First-principles data

## c-Si, Au at a substitutional site, charge +1, spin 1, about Cs symmetry, nucleus: Si with 3 Si at 2.33 to 2.38 Å and 1 Au at 2.44 Å, 2.44 Å from the atom with the most spin, mean of 2 alike
HSE06 results
remark: the ground state is unsure
spin density integrated over the atom's Voronoi cell: 0.230 electrons
s contribution to the site's PAW-sphere spin magnetisation: 0.009 electrons
N_p↑ − N_p↓ in the atom's PAW sphere: 0.085 electrons
d-orbital spin population in the atom's PAW sphere: 0.004 electrons

## monoclinic HfO₂, vacant O site, charge +1, spin 1/2, on the O site with 3 Hf at a mean 2.08 Å, about C1 symmetry, nucleus: Hf with 7 O at 2.04 to 2.24 Å, 6.25 Å from the atom with the most spin
HSE06 results
spin density integrated over the atom's Voronoi cell: 0.004 electrons
d-orbital spin population in the atom's PAW sphere: 0.002 electrons

## β-Si₃N₄ (P6₃/m, no. 176), Ge incorporated on the Si sublattice neighboring a vacant Si site, charge -1, spin 1/2, about C1 symmetry, nucleus: Si with 4 N at 1.69 to 1.74 Å, 1.69 Å from the atom with the most spin
r2SCAN on HSE06 geometries results
spin density integrated over the atom's Voronoi cell: 0.007 electrons

## 4H-SiC (P6₃mc, no. 186), Ti incorporated on the Si sublattice neighboring a vacant C site, 4H polytype, charge -1, spin 1/2, on the hexagonal site of C and the quasi-cubic site of Si, about Cs symmetry, nucleus: Si with 3 C at 1.90 to 1.91 Å and 1 Ti at 2.63 Å, 2.63 Å from the atom with the most spin
HSE06 results
spin density integrated over the atom's Voronoi cell: 0.014 electrons
s contribution to the site's PAW-sphere spin magnetisation: -0.004 electrons
N_p↑ − N_p↓ in the atom's PAW sphere: -0.008 electrons
d-orbital spin population in the atom's PAW sphere: 0.006 electrons